First-principles data

At the PBEsol level, nickel at a coherent Σ3 (111)[1-10] twin boundary in face-centered cubic rhodium (on Rh sites, solute coverage 5.33 atoms/nm²) (remark: the functionals differ on the solute's moment) shows a magnetic moment of the Ni solute of 0.00 μB.